According to PBEsol, the In3Al2N2P3(010) surface [No. 44] (3.8 Å thick layer) has an electron affinity χ of 4.21 eV.